B3-type AlN with cation-site occupancies of 8.33% Zn and 4.17% Ta, cell and ions relaxed to zero stress, single Al42Zn4Ta2N48 SQS cell; r2SCAN+rVV10; effective coordination number of Al 3.9; mean bond length of Al 1.890 Å; effective coordination number of Ta 4.0; mean bond length of Ta 1.938 Å; effective coordination number of Zn 3.9; mean bond length of Zn 2.020 Å
aluminum- and silicon-doped Pca2_1 Hf0.5Zr0.5O2 with the two dopants on 12.5% and 6.25% of the cation sites respectively and 3.12% of the O sites vacant for charge compensation, cell and ions relaxed to zero stress, single Hf13Zr13Al4Si2O62 SQS cell; r2SCAN+rVV10 (remark: the polar phase is strongly distorted); effective coordination number of Al 5.3; mean bond length of Al 1.925 Å; effective coordination number of Hf 6.1; mean bond length of Hf 2.097 Å; effective coordination number of Zr 6.3; mean bond length of Zr 2.125 Å
layered hexagonal phase of Al0.75Sc0.25N with silicon on 12.5% of the cation sites and a compensating cation-vacancy concentration of 4.17% of those sites, constrained to stay flat, cell and ions relaxed to zero stress, single Al28Sc12Si6N48 SQS cell; r2SCAN+rVV10; effective coordination number of Al 4.4; mean bond length of Al 1.953 Å; effective coordination number of Si 3.8; mean bond length of Si 1.791 Å; effective coordination number of Sc 4.8; mean bond length of Sc 2.099 Å
HfO2 (polar orthorhombic Pca2₁) doped with Al on 6.25% of the cation sublattice and charge-balanced by vacancies on 1.56% of O sites, (111) thin film under 0% biaxial strain, one quasirandom Hf30Al2O63 supercell; r2SCAN+rVV10; effective coordination number of Al 5.0; mean bond length of Al 1.901 Å; effective coordination number of Hf 6.6; mean bond length of Hf 2.122 Å; effective coordination number of O 3.3; mean bond length of O 2.106 Å
rock salt Al0.67Sc0.33N with P on 8.33% of the anion sites, cell and ions relaxed to zero stress, single Al32Sc16P4N44 SQS cell; r2SCAN+rVV10; effective coordination number of Al 5.0; mean bond length of Al 2.045 Å; effective coordination number of Sc 5.6; mean bond length of Sc 2.203 Å; effective coordination number of P 5.7; mean bond length of P 2.397 Å
calcium- and oxygen-doped cubic rocksalt AlN (4.17% of cation sites and 4.17% of anion sites, respectively), cell and ions relaxed to zero stress, single Al46Ca2N46O2 SQS cell; r2SCAN+rVV10; effective coordination number of Al 5.9; mean bond length of Al 2.025 Å; effective coordination number of Ca 6.0; mean bond length of Ca 2.199 Å; effective coordination number of O 5.3; mean bond length of O 2.064 Å
oxygen-deficient Al-doped rutile TiO2 (2 Ti-site Al and 1 O vacancy in 16 f.u.), single quasirandom supercell with Cm symmetry at zero stress; r2SCAN+rVV10 (remark: not checked against measurements); effective coordination number of Al 6; largest displacement of Al from its ideal site 0.09 Å; largest displacement of O from its ideal site 0.19 Å
calcium- and silicon-codoped wurtzite AlN, with 16.7% and 16.7% of cation sites occupied, respectively, (0001) thin film under -1% biaxial strain, one quasirandom Al32Ca8Si8N48 supercell; r2SCAN+rVV10; effective coordination number of Al 3.8; mean bond length of Al 1.885 Å; effective coordination number of Ca 4.0; mean bond length of Ca 2.244 Å; effective coordination number of Si 3.8; mean bond length of Si 1.766 Å
calcium- and germanium-codoped wurtzite AlN, with 12.5% and 12.5% of cation sites occupied, respectively, cell and ions relaxed to zero stress, single Al36Ca6Ge6N48 SQS cell; r2SCAN+rVV10; effective coordination number of Al 3.9; mean bond length of Al 1.896 Å; effective coordination number of Ge 3.9; mean bond length of Ge 1.884 Å; effective coordination number of Ca 4.0; mean bond length of Ca 2.242 Å
tetragonal (P42/nmc) HfO2 with Al on 6.25% of the cation sites and Nb on 6.25% of the cation sites, stress-free, one quasi-random Hf28Al2Nb2O64 cell; r2SCAN+rVV10 (remark: the tetragonal cell is distorted, and is tetragonal only on average); effective coordination number of Al 4.0; mean bond length of Al 1.800 Å; effective coordination number of Hf 6.3; mean bond length of Hf 2.115 Å; effective coordination number of Nb 6.0; mean bond length of Nb 2.019 Å
Al-doped monoclinic ZrO2 (P21/c) with Al on 6.25% of cation sites and charge-compensating vacancies on 1.56% of O sites, in-plane lattice fixed to the polar phase's (001) plane at 0% biaxial strain, most stable orientation of this phase, one Zr30Al2O63 special quasirandom structure; r2SCAN+rVV10; effective coordination number of Al 5.2; mean bond length of Al 1.924 Å; effective coordination number of Zr 6.6; mean bond length of Zr 2.133 Å; effective coordination number of O 3.3; mean bond length of O 2.119 Å
zinc blende AlN with La on 25% of the cation sites, stress-free, one quasi-random Al36La12N48 cell; r2SCAN+rVV10; effective coordination number of Al 3.9; mean bond length of Al 1.923 Å; effective coordination number of La 4.0; mean bond length of La 2.353 Å; effective coordination number of N 3.2; mean bond length of N 1.935 Å